Zn2CrO4 [Fd-3m], double counting: following, kelvin: 600 by PBEsol+DMFT at 600 K -> magnetic-ion contribution to the states at the poorer edge of that gap 66 %
RbNiO₂ [P1̄, no. 2], double counting: following, bands: r2scan, kelvin: 600 by r²SCAN+DMFT at 600 K -> magnetic-ion contribution to the states at the poorer edge of that gap 55 %